[DFT-PBEsol] CaRhF₆ (R3̄, #148), Na at the Ca position (Na_Ca), 1/4 substitution: density of states within about 0.4 eV of the Fermi level = 0.566 states/eV per atom, spin polarisation near the Fermi level = -73.03 %, net spin moment of the cell = 5 μB, largest spin moment on one atom = 0.729 μB
[r²SCAN+SOC] TaNb₉C₅ (P3m1, #156): density of states within about 0.4 eV of the Fermi level = 0.378 states/eV per atom
[rVV10] Ta₂Se (P4/nmm, #129): density of states within about 0.4 eV of the Fermi level = 0.623 states/eV per atom
[DFT-PBEsol] Sc₃SnN₂ (P6₃/mmc, #194), neutral Sn interstitial (Snᵢ), 36-atom simulation cell: density of states within about 0.4 eV of the Fermi level = 0.279 states/eV per atom
[rev-vdW-DF2] SnGe₄Si (Pm, #6), Pb at the Sn position (Pb_Sn) (next to 3 Ge and 1 Si), 1/4 substitution: density of states within about 0.4 eV of the Fermi level = 0.078 states/eV per atom
[DFT-PBEsol] Ag₅Zn₂Ga₄ (P1̄, #2): density of states within about 0.4 eV of the Fermi level = 0.265 states/eV per atom
[r²SCAN+D3(BJ)] Ba3Ta2TiO9 (P-3m1), Cl substituting for O (next to 2 Ta), 1 in 27: density of states within about 0.4 eV of the Fermi level = 0.263 states/eV per atom
[SG4] TaNi2Si2 (Fmmm): density of states within about 0.4 eV of the Fermi level = 0.508 states/eV per atom
[DFT-PBEsol] Ca₅Zn₂Al (Fmmm, #69): density of states within about 0.4 eV of the Fermi level = 0.864 states/eV per atom
[optB88-vdW] SnPtSe4 (P-3m1): density of states within about 0.4 eV of the Fermi level = 0.194 states/eV per atom
[DFT-r2SCAN] Y₄Rh₃Pt (P4/mmm, #123), Pd at the Pt position (Pd_Pt), 1/4 substitution: density of states within about 0.4 eV of the Fermi level = 0.468 states/eV per atom
[DFT (LDA)] Cu6InO8 (Fm-3m), C substituting for O, 12.5% C: density of states within about 0.4 eV of the Fermi level = 0.396 states/eV per atom